(101) surface of α-cristobalite SiO2 with a single-silanol density of 4.9 nm⁻², etch step (*O)3Si(CH3) + HF(g) + H2O(g) → (*O)2SiF(CH3) + *OH + H2O(g) (HF breaking the Si-O back bond, with H2O as the proton's relay), simulation cell of 1.63 nm²
functional: HSE06-D3(BJ)//r²SCAN+rVV10 with a ωB97M-V cluster correction
remark: r2SCAN+rVV10 missed its lab check on barriers
activation energy Ea with respect to the adsorbed reactant state: 1.57 eV
TS energy relative to isolated reactants: 0.31 eV
reverse activation energy from an intermediate: 0.10 eV

amorphous Si3N4 film surface with NH2 and NH site densities of 4.3 and 4.3 nm⁻², respectively, reaction N-H* + SiH(NMe2)3 → N-SiH(NMe2)2* + HNMe2 (SiH(NMe2)3 = tris(dimethylamino)silane), A = 1.16 nm² per cell
functional: ωB97M-V//r²SCAN+rVV10
remark: r2SCAN+rVV10 missed its lab check on barriers; its edge-sharing tetrahedra may be unusually reactive; one patch of a glass that a learned potential made; the adsorbed and transition states count from slightly different forms of the surface; the slab has a lower form
reaction barrier from the adsorbed state: 1.42 eV

otherwise H-passivated Si(001)-(2 × 1) surface, reaction B(CH3)3(g) → B(CH3)2* + CH3* (dissociative adsorption) at the two atoms of one dimer (bare Si and bare Si), in-plane supercell area of 2.36 nm²
functional: RPBE//r²SCAN+rVV10
remark: r2SCAN+rVV10 missed its lab check on barriers
reaction barrier with respect to the adsorbed initial state: 0.20 eV
TS energy relative to isolated reactants: 0.46 eV
Ea,rev: 1.82 eV
overall activation energy (maximum energy increase from any state to any later state): 0.46 eV

H-terminated Ge(001)-(2×1) except at the reaction site, reaction Cl* + H* → HCl(g) (recombinative desorption) at the two atoms of one dimer (Ge-Cl and Si-H), A = 2.56 nm² per surface cell
functional: rev-vdW-DF2//r²SCAN+rVV10
remark: r2SCAN+rVV10 missed its lab check on barriers; the saddle may be that of another motion
energy barrier: 2.01 eV
reverse activation barrier measured from the adsorbed final state: 0.02 eV
overall energy barrier including desorption (largest rise from any state to a later one): 2.09 eV